Computed values

Calculations on the surface obtained by adsorbing 2.7 HCl per nm² on bare a-Al2O3 (simulation cell with a 1.11 nm² cross-section parallel to the surface) with r²SCAN+rVV10 (remark: a rebuilt layer, which a real surface needn't reach; one patch of a glass that a learned potential made) yield a mean QTAIM (Bader) atomic charge in the starting surface, surface O subsequently bonded to 1 added H of -1.68 e, a mean Bader charge of surface O bonded to 1 added H, after modification of -1.53 e, an average backbond length to Al before the modification for surface O bound to 1 of the added H (intact backbonds only) of 1.703 Å and a final mean length of surviving O–Al back bonds at surface O coordinated by 1 added H of 1.825 Å.
With r²SCAN-D4//ωB97X-D3(BJ), we obtain for the gas-phase dissociative ionization e⁻ + Co(OMe)2 → Co(OMe) + OCH3⁺ (rearranged) + 2 e⁻ (remark: not checked against measurements; a ground state's spin is unsure) a thermochemical threshold at 0 K of 11.29 eV.
Calculations on Pt migration by the vacancy mechanism in RuAl (Pm-3m) (on Al's site, paired with a vacancy of Al) with RPBE on r²SCAN geometries (remark: not checked against measurements; a lower, disordered structure isn't counted; a structure wasn't relaxed in its final electronic state; an upper bound; activation energies built on it missed their lab check) yield a migration energy for three-dimensional diffusion of 3.21 eV and a highest saddle-point energy for solute jumps, relative to the most stable solute–vacancy pair of 1.38 eV.
Calculations on the 12 O atoms (those within 4 Å of the defect) at an O vacancy (charge +2; the missing O was bonded to 1 In, 2 Ga and 1 Zn; nearest metals Ga at 1.9 Å, Ga at 2.0 Å, Zn at 2.1 Å, In at 2.5 Å and Zn at 3.7 Å) in amorphous InGaZnO4 of low density (5.24 g/cm³) with DFT-r2SCAN (remark: not checked against measurements; a learned potential made the glass; includes a lasting rearrangement of the glass; without the cell's charged background, about 0.2 eV higher per unit of positive charge) yield an average initial-state O 1s BE shift vs. the same atoms in the defect-free cell of 0.25 eV.
With r²SCAN on HSE06 geometries, we obtain for the Ir interstitial (Ir_{i}) in low quartz (silicon dioxide) (charge +1, spin 1, about C2 symmetry, nucleus: O with 2 Si at 1.62 to 1.64 Å, 2.58 Å from the atom with the most spin, mean of 2 alike) (remark: in a test radical the isotropic part was over 25% off the all-electron value) an isotropic hyperfine parameter a for ¹⁷O of -30.6 MHz and an electron–nuclear dipolar coupling constant T for ¹⁷O (A∥ = A_iso + 2T) of -4.06 MHz.
With DFT-r2SCAN, we obtain for an In atom (neighbours O at 2.12, 2.18, 2.19, 2.19 and 2.44 Å; H at 1.78 Å; nearest metal Ga at 3.19 Å; 1.78 Å from the defect) at interstitial H (charge -1; as H on metal; nearest metals In at 1.8 Å, In at 2.0 Å, Ga at 3.2 Å, In at 3.3 Å and Zn at 3.5 Å) in non-crystalline In–Ga–Zn oxide with [In]:[Ga]:[Zn] = 10:1:1 (remark: such values missed their lab check, which had only other elements; a learned potential made the glass; usually not the lowest form at this charge) a ¹¹⁵In NQCC (C_Q) of -220 MHz and a η_Q of 0.66.
With PBEsol + Boltzmann transport with a constant relaxation time, we obtain for strontium palladium phosphide (Sr2Pd3P3) (Immm, #71) (r2SCAN-relaxed structure, a < b < c) (remark: the same calculation in r2SCAN missed its lab check on Hall coefficients for a constant mean free path; a component's sign depends on the scattering that is assumed; so anisotropic that a polycrystal's value can lie far from the mean) a low-field Hall coefficient R_0 for H ∥ a at T = 295 K of -1.05 ×10⁻¹⁰ m³/C, an ordinary low-field Hall coefficient R_H for B ∥ b at 295 K (negative for electrons) of 4.78 ×10⁻¹⁰ m³/C, an ordinary Hall coefficient R_0 in the low-field limit (T = 295 K, H ∥ c, negative for electrons) of 0.509 ×10⁻¹⁰ m³/C and a directional mean of the ordinary Hall coefficient for ω_cτ ≪ 1 at 295 K (R_H < 0 for electrons) of 1.41 ×10⁻¹⁰ m³/C.
With DFT (LDA), we obtain for polar orthorhombic (Pca21) Hf0.5Zr0.5O2 ((001) film at +2% biaxial strain, one quasi-random Hf16Zr16O64 cell, single domain, axis 1 the long one and 3 along the polarization as counted from fluorite) (remark: not checked against measurements) a piezoelectric tensor element e33 of -2.17 C m⁻², a piezoelectric tensor element e31 of -2.21 C m⁻², a piezoelectric tensor element e32 of -1.75 C m⁻², a piezoelectric tensor element e15 of -0.43 C m⁻² and a piezoelectric tensor element e24 of 0.59 C m⁻².
Calculations on the ligand transfer F* + TiCl4 → Cl* + TiFCl3, which hands Cl to a top Hf atom (originally bonded to 5 F and 3 O) on surface-fluorinated monoclinic HfO2(-111) (F coverage: 18.3 atoms/nm²) (simulation cell with a 1.31 nm² cross-section parallel to the surface) with RPBE//r²SCAN+rVV10 (remark: r2SCAN+rVV10 missed its lab check on barriers; a higher saddle may lie on the way; the saddle may be that of another motion; the starting site has a lower form; the surface is metastable, as it has a lower form) yield an E_a from the adsorbed state of 0.36 eV, an E_TS − E_separated reactants of 1.59 eV and a barrier for the reverse step, starting from the adsorbed products of 0.03 eV.
With DFT-HSE06, we obtain for an O vacancy near the interface of monoclinic-phase ZrO2(001) on an amorphous SiO2 layer (0.7 Å into the monoclinic ZrO2 from interface 1, total charge +1, reaction: H in the O vacancy → the vacancy + H on a nearby anion) (remark: one path at one site in one model; not checked against measurements) a forward activation energy of 2.65 eV, an activation energy of the reverse reaction of 0.04 eV and a reaction energy of 2.61 eV.
Calculations on the reaction Si2H6(g) + Cl* → SiH3* + SiH3Cl(g) (exchange with a surface group; the two bonds swap partners) at a surface Si atom on Cl-covered Si(111) (1.15 nm² cell) with HSE06-D3(BJ)//r²SCAN+rVV10 (remark: its k-points omit Γ, so the gap may be too wide) yield a computed initial band gap E_g of the thin slab with its surface states of 1.62 eV, an energy of the slab's highest occupied state with respect to vacuum prior to reaction of -6.25 eV, an E_LUMO of the slab vs. vacuum (before the step) of -4.63 eV, a computed post-reaction bandgap of the thin slab with surface states included and any volatile product desorbed of 1.63 eV, a vacuum-aligned highest occupied eigenvalue of the slab in the final state without any gas-phase product of -6.15 eV and a lowest unoccupied energy level of the product slab with respect to vacuum, without any gaseous by-product of -4.52 eV.
With DFT-HSE06, we obtain for H_i near the a-Al2O3/a-InGa3Zn2O8 interface (depth of 1.4 Å in amorphous InGa3Zn2O8 from interface 2, 1 O neighbor(s) in charge state +1, 2 Ga neighbor(s) in charge state -1, E_F = E_VBM of a-InGa3Zn2O8, referenced to molecular H2) (remark: one site in one model; not checked against measurements) an E_form(q = +1) of -2.93 eV, an E_form(q = 0) of 2.45 eV and an E_form(q = -1) of 4.41 eV.